Simulation summary

* the aqueous conversion of [WO2Cl(OH)2(H2O)]⁻ (distorted octahedral, singlet) to [WO2Cl(OH)2]⁻ (square pyramidal, singlet), balanced by liquid water: LC-ωPBE-D3(BJ)/SMD//B3LYP-D4 with no outer waters (remark: not checked against measurements) ΔG° at 25 °C -0.6 kJ/mol